| formula | symmetry | case | theory | calculated band gap [eV] |
|---|---|---|---|---|
| ScCoIr2B2 | Cccm | ε_biax = +2% in the (010) plane, all other strains zero | HSE03 | 0.0 |